First-principles data

formula	system	method	work function [eV]	experiment
bcc tungsten (111)	4.6 Å film	LDA	4.30	work function 4.3 eV (single crystal, (111) face, thermionic emission)